| crystal | system | method | remark | result |
|---|---|---|---|---|
| SiCl overlayer on ZrSi2(021) (Si termination, c < a < b) | supercell area of 0.92 nm² | r2SCAN+rVV10//rev-vdW-DF2 | not checked against measurements | adlayer formation energy per adsorbate at 8.7 nm⁻², from SiH4(g), HCl(g) and H2(g) -1.12 eV; adlayer formation energy per adsorbate at 9.8 nm⁻², from SiH4(g), HCl(g) and H2(g) -1.03 eV |
| C/NiSi2(111) adlayer system with atomic C on the Si termination | supercell area of 1.15 nm² | rev-vdW-DF2 | not checked against measurements; the surface itself rearranges; lies above a mixture of thinner and denser layers in rev-vdW-DF2 | E_f per adsorbate at 3.5 nm⁻² (average, referenced to CH4(g) and H2(g)) 2.94 eV |
| CN(ads) on Mo(111) | supercell area of 1.2 nm² | r2SCAN+rVV10//rev-vdW-DF2 | - | adlayer formation energy per adsorbate at 0.8 nm⁻², from CH4(g), NH3(g) and H2(g) 0.76 eV; adlayer formation energy per adsorbate at 3.3 nm⁻², from CH4(g), NH3(g) and H2(g) 0.63 eV; adlayer formation energy per adsorbate at 5.8 nm⁻², from CH4(g), NH3(g) and H2(g) 0.87 eV; adlayer formation energy per adsorbate at 7.5 nm⁻², from CH4(g), NH3(g) and H2(g) 1.02 eV; adlayer formation energy per adsorbate at 9.2 nm⁻², from CH4(g), NH3(g) and H2(g) 1.38 eV |
| N(CH3)2 adlayer on the Sc/Si-terminated ScSi(010) surface (c < a < b) | supercell area of 1.16 nm² | RPBE//rev-vdW-DF2 | not checked against measurements | adlayer formation energy per adsorbate at 0.9 nm⁻², from CH4(g), NH3(g) and H2(g) 1.65 eV; adlayer formation energy per adsorbate at 1.7 nm⁻², from CH4(g), NH3(g) and H2(g) 1.69 eV; adlayer formation energy per adsorbate at 2.6 nm⁻², from CH4(g), NH3(g) and H2(g) 1.71 eV; adlayer formation energy per adsorbate at 3.4 nm⁻², from CH4(g), NH3(g) and H2(g) 1.73 eV; adlayer formation energy per adsorbate at 5.2 nm⁻², from CH4(g), NH3(g) and H2(g) 2.05 eV |
| an adlayer of CH on Rh(211) | 1.07 nm² cell | RPBE//rev-vdW-DF2 | - | E_f per adsorbate at 13.1 nm⁻² (average, referenced to CH4(g) and H2(g)) 1.66 eV; E_f per adsorbate at 15.0 nm⁻² (average, referenced to CH4(g) and H2(g)) 1.86 eV; E_f per adsorbate at 15.9 nm⁻² (average, referenced to CH4(g) and H2(g)) 1.95 eV; E_f per adsorbate at 16.9 nm⁻² (average, referenced to CH4(g) and H2(g)) 2.05 eV |
| adlayer of dmap on Cu(111) | 0.9 nm² cell, dmap: 1-dimethylamino-2-propoxide | optB88-vdW//rev-vdW-DF2 | not checked against measurements | average formation energy per adsorbate at a coverage of 1.1 nm⁻², relative to gas-phase CH4, H2O, NH3 and H2 3.44 eV; average formation energy per adsorbate at a coverage of 2.2 nm⁻², relative to gas-phase CH4, H2O, NH3 and H2 3.65 eV; average formation energy per adsorbate at a coverage of 3.3 nm⁻², relative to gas-phase CH4, H2O, NH3 and H2 3.84 eV; average formation energy per adsorbate at a coverage of 4.4 nm⁻², relative to gas-phase CH4, H2O, NH3 and H2 4.07 eV |
| adlayer of Me-amd on Al-terminated θ-CuAl2(001) | 1.83 nm² cell, Me-amd: N,N'-dimethylacetamidinate | rev-vdW-DF2 | not checked against measurements; the surface itself rearranges; a forced packing, past saturation | adlayer formation energy per adsorbate at 4.4 nm⁻², from CH4(g), NH3(g) and H2(g) 3.62 eV |
| Cl/NbSi2(10-12) adlayer system with atomic Cl on the Si termination | supercell area of 1.53 nm² | rev-vdW-DF2 | not checked against measurements | mean formation energy per adsorbate at 0.7 per nm², against Cl2(g) -2.31 eV; mean formation energy per adsorbate at 2.6 per nm², against Cl2(g) -2.31 eV; mean formation energy per adsorbate at 3.9 per nm², against Cl2(g) -2.28 eV; mean formation energy per adsorbate at 5.2 per nm², against Cl2(g) -2.23 eV |
| atomic F adlayer on Si/Ti-terminated Ti5Si3(0001) | supercell area of 1.44 nm² | optB88-vdW//rev-vdW-DF2 | not checked against measurements; the surface itself rearranges; its magnetic state may differ from rev-vdW-DF2's | mean formation energy per adsorbate at 14.6 per nm², against F2(g) -4.03 eV |
| atomic C overlayer on the Si-terminated (112) plane of WSi2 with tetragonal crystal structure | supercell area of 1.24 nm² | r2SCAN+rVV10//rev-vdW-DF2 | not checked against measurements | E_f per adsorbate at 0.8 nm⁻² (average, referenced to CH4(g) and H2(g)) 2.36 eV |
| layer of CN adsorbed on the (001) face of beta-Mo2N terminated by both molybdenum and nitrogen | supercell area of 1.08 nm² | optB88-vdW//rev-vdW-DF2 | not checked against measurements; the surface itself rearranges; at best metastable in rev-vdW-DF2; a forced packing, past saturation | adlayer formation energy per adsorbate at 14.8 nm⁻², from CH4(g), NH3(g) and H2(g) 3.03 eV |
| adlayer of CH3O on the Si-terminated (10-12) surface of TaSi2 | supercell area of 1.53 nm² | optB88-vdW//rev-vdW-DF2 | not checked against measurements; the surface itself rearranges; lies above a mixture of thinner and denser layers in rev-vdW-DF2 | adlayer formation energy per adsorbate at 7.9 nm⁻², from CH4(g), H2O(g) and H2(g) 0.04 eV |
| an adlayer of atomic Al on Al/Ru-terminated RuAl(110) | 1.01 nm² cell | optB88-vdW//rev-vdW-DF2 | not checked against measurements | adsorbate formation energy averaged over the layer, 1.0 nm⁻², taking Al(s) as the zero of energy for Al -0.93 eV; adsorbate formation energy averaged over the layer, 3.9 nm⁻², taking Al(s) as the zero of energy for Al -0.97 eV; adsorbate formation energy averaged over the layer, 5.9 nm⁻², taking Al(s) as the zero of energy for Al -0.96 eV; adsorbate formation energy averaged over the layer, 7.9 nm⁻², taking Al(s) as the zero of energy for Al -0.98 eV; adsorbate formation energy averaged over the layer, 8.9 nm⁻², taking Al(s) as the zero of energy for Al -0.91 eV; adsorbate formation energy averaged over the layer, 9.9 nm⁻², taking Al(s) as the zero of energy for Al -0.86 eV |
| adlayer of atomic F on Si-terminated PtSi(011) (axes b < a < c) | supercell area of 1.58 nm² | rev-vdW-DF2 | not checked against measurements; the surface itself rearranges; lies above a mixture of thinner and denser layers in rev-vdW-DF2; may be far too high, as forms that rebuild the surface were set aside | mean formation energy per adsorbate at 7.6 per nm², against F2(g) -4.10 eV |
| O/Ru(10-15) adlayer system with atomic O | supercell area of 1.35 nm² | RPBE//rev-vdW-DF2 | - | mean formation energy per adsorbate at 0.7 per nm², against O2(g) -2.82 eV; mean formation energy per adsorbate at 3.0 per nm², against O2(g) -2.69 eV; mean formation energy per adsorbate at 5.9 per nm², against O2(g) -2.32 eV; mean formation energy per adsorbate at 8.9 per nm², against O2(g) -2.11 eV; mean formation energy per adsorbate at 11.8 per nm², against O2(g) -1.92 eV; mean formation energy per adsorbate at 13.3 per nm², against O2(g) -1.82 eV |
| acac adlayer on Al/Ni-terminated NiAl(110) | 1.64 nm² cell, acac: acetylacetonate | optB88-vdW//rev-vdW-DF2 | not checked against measurements | adlayer formation energy per adsorbate at 0.6 nm⁻², from CH4(g), H2O(g) and H2(g) 3.79 eV; adlayer formation energy per adsorbate at 1.2 nm⁻², from CH4(g), H2O(g) and H2(g) 3.65 eV; adlayer formation energy per adsorbate at 1.8 nm⁻², from CH4(g), H2O(g) and H2(g) 3.60 eV; adlayer formation energy per adsorbate at 2.4 nm⁻², from CH4(g), H2O(g) and H2(g) 3.59 eV; adlayer formation energy per adsorbate at 3.0 nm⁻², from CH4(g), H2O(g) and H2(g) 3.68 eV; adlayer formation energy per adsorbate at 3.7 nm⁻², from CH4(g), H2O(g) and H2(g) 3.97 eV |